ωB97M-V//ωB97X-D3(BJ) run on gas-phase dipolar dissociation e⁻ + HfCl4(OH2) → HfCl4⁻ + H2O⁺ + e⁻ (remark: not checked against measurements) finished: 0 K thermochemical limit for the reaction = 11.95 eV
PBE0-D3(BJ)//ωB97X-D3(BJ) run on e + WH2F3 → F + WH2F2+ + 2e (dissociative ionization, gas phase) (remark: not checked against measurements) finished: 0 K thermochemical limit for the reaction = 12.99 eV
r²SCAN-D4//ωB97X-D3(BJ) run on the gas-phase dissociative electron attachment e⁻ + InHMeCl → InHMe + Cl⁻ (remark: not checked against measurements) finished: 0 K thermochemical limit for the reaction = 0.66 eV
B2GP-PLYP-D3(BJ)//ωB97X-D3(BJ) run on the gas-phase ion-pair formation e⁻ + BBrI2 → BI2⁺ + Br⁻ + e⁻ (remark: not checked against measurements) finished: 0 K thermochemical limit for the reaction = 7.62 eV
ωB97M-V//ωB97X-D3(BJ) run on dissociative electron attachment to gas-phase BH3 yielding BH2⁻ + H (remark: not checked against measurements; a ground state's spin is unsure) finished: 0 K thermochemical limit for the reaction = 4.25 eV
PBE0-D3(BJ)//ωB97X-D3(BJ) run on gas-phase dissociative ionization e⁻ + hfac → CF3CCHC(O)CF3⁺ (rearranged) + O + 2 e⁻, parent molecule: the neutral radical of the hexafluoroacetylacetonato ligand (remark: not checked against measurements) finished: 0 K thermochemical limit for the reaction = 13.73 eV
ωB97M-V//ωB97X-D3(BJ) run on the gas-phase dissociative electron attachment e⁻ + Rh(acac)3 → Rh(acac)2 + acac⁻, acac: acetylacetonato (remark: not checked against measurements) finished: 0 K thermochemical limit for the reaction = 0.13 eV
ωB97M-V//ωB97X-D3(BJ) run on the gas-phase dissociative electron attachment e⁻ + Si2H5Cl → SiH2ClSiH2 + H⁻, parent molecule: chlorodisilane (remark: not checked against measurements) finished: 0 K thermochemical limit for the reaction = 3.01 eV